Computed values

bare (111) slab of bixbyite-phase In<sub>2</sub>O<sub>3</sub>, Cl atom (in Cl3Hf; bonded to Hf) of reacted HfCl4 (split into Cl3Hf (on In and O) and Cl (on In)), coverage 0.56 per nm² by r2SCAN+rVV10 (remark: other products may be lower) -> length of the Cl–Hf bond 2.32 angstrom, vertical offset Δz from the highest non-H atom of the pre-adsorption surface 2.7 angstrom